monoclinic hafnium dioxide (space group P2₁/c), point defect Y_Hf, spin state with total moment 2 μB for defect charge +1 and 1 μB for defect charge 0 | DD-r2SCAN (remark: the same atoms are lower as another defect; such values missed their lab check) | effective phonon energy ħΩ in charge state +1, along the +1/0 configuration coordinate: 25 meV | relaxation energy in charge state 0, from the equilibrium geometry of charge state +1: 1.19 eV | Huang–Rhys factor S for relaxation in charge state 0 from the geometry of charge state +1: 36 | effective phonon energy ħΩ in charge state 0, along the +1/0 configuration coordinate: 28 meV
diamond cubic elemental silicon (space group Fd3̄m), point defect Cdᵢ, M_tot = 1 μ_B at q = +1, M_tot = 0 μ_B at q = 0, metastable state at q = +1 | r2SCAN meta-GGA (remark: one charge is never the lowest (negative U); one vibration describes it poorly; one charge would lose its carrier to a band; such values missed their lab check) | effective phonon energy ħΩ in charge state +1, along the +1/0 configuration coordinate: 9 meV | Huang–Rhys factor S for relaxation in charge state 0 from the geometry of charge state +1: 47 | effective phonon energy ħΩ in charge state 0, along the +1/0 configuration coordinate: 11 meV | FWHM at 0 K of the luminescence from electron capture by a centre of charge +1: 0.06 eV
beta-trisilicon tetranitride (space group P6₃/m), point defect Nᵢ, M_tot = 1 μ_B at q = 0, M_tot = 0 μ_B at q = -1, metastable state at q = 0 | r2SCAN meta-GGA (remark: such values missed their lab check) | effective phonon energy ħΩ in charge state 0, along the 0/-1 configuration coordinate: 44 meV | relaxation energy in charge state -1, from the equilibrium geometry of charge state 0: 1.56 eV | Huang–Rhys factor S for relaxation in charge state -1 from the geometry of charge state 0: 30 | effective phonon energy ħΩ in charge state -1, along the 0/-1 configuration coordinate: 48 meV | FWHM at 0 K of the luminescence from electron capture by a centre of charge 0: 0.68 eV
α-quartz SiO2 (space group P3221), Cu on Si's site, net spin 4 μB at charge +1 and 3 μB at charge 0 | r2SCAN meta-GGA (remark: the same atoms are lower as another defect; one charge would lose its carrier to a band; such values missed their lab check) | effective phonon energy ħΩ in charge state +1, along the +1/0 configuration coordinate: 34 meV | relaxation energy in charge state 0, from the equilibrium geometry of charge state +1: 0.53 eV | Huang–Rhys factor S for relaxation in charge state 0 from the geometry of charge state +1: 7.4 | effective phonon energy ħΩ in charge state 0, along the +1/0 configuration coordinate: 42 meV | FWHM at 0 K of the luminescence from electron capture by a centre of charge +1: 0.53 eV